DFT results

Crystal, Symmetry, Method, Remark, B_0 [GPa]
SnBaLiNaO₄, I4̄, DFT (PBEsol), -, 69
Ga₂AuTi, P4/mmm, MACE-MPA-0 (machine-learned potential), -, 117
RbScO2, I-42d, DFT (PBEsol), -, 49
Al₂PtRh, Cmmm, SevenNet-0 (machine-learned potential), doubtful: it relaxed to a cell whose proportions differ from the given one's by over 8%, 192
Al₂La₆CO, Fm3̄m, DFT-LDA, -, 72
Sr₄SeS₃, Cmmm, PET-OMat-S (machine-learned potential), -, 44
ZnYLaCa, I4/mmm, r2SCAN meta-GGA, -, 32
NbB₃, R3̄m, HSE06 hybrid DFT, -, 251
LaCaSi₂, Pmc2₁, MACE-MPA-0 (machine-learned potential), -, 63
Zn₂Cd₂STe₃, P3m1, PET-OMAD-S (machine-learned potential), -, 46
GaZnNi, P4₂/mmc, HSE06 hybrid DFT, -, 112
BiIn₂Pt₄Ti₄Sb, I4̄, PET-MAD-S 1.6+D3(BJ) (machine-learned potential), -, 133
PbGeSi3, R3m, DFT (PBEsol), -, 64
Zn₂Pt₂LaBa, P3̄m1, HSE06 hybrid DFT, -, 64
Al₃Sc₄, P6/mmm, DFT (PBEsol), -, 76
Ba₂TeCl₂, P3̄m1, WC, -, 33
Li₂CsSb, R3̄m, PET-MAD-S 1.6 (machine-learned potential), -, 17
Lu₄SnC₂Bi, P6̄m2, HSEsol, -, 95
ZnHg₂MgTe₄, Pmm2, DFT (PBEsol), -, 42
IrTaNb₂, P4₂/mmc, PET-MAD-S 1.6 (machine-learned potential), -, 180
HfTiSi, P4/nmm, HISS, -, 153
Hg₂ZnCdSeTe₃, Cm, PET-OMAD-S (machine-learned potential), -, 44
PtH₂Br₂, Cmmm, HSE06+D3(BJ), -, 26
SrTe₂, I4/mcm, DFT (PBEsol), -, 37